| Crystal | Space group | Functional | Result |
|---|---|---|---|
| Sc6Pt5 | Immm | DFT-r2SCAN | average volume per atom 19 A^3/atom |
| ScTi2Ga4 | I4/mmm | DFT-r2SCAN | average Bader volume per Sc atom 12.2 Å^3; average Bader volume per Ti atom 11.8 Å^3; average Bader volume per Ga atom 20.5 Å^3 |
| Sc2NiPt2 | Immm | DFT-r2SCAN | Re(ε) at 633 nm -1.2; ε″(633 nm) 22 |
| Fe2RuGa | P4/mmm | DFT-r2SCAN | magnetization 1.46 T; Fermi-level spin polarization -11 % |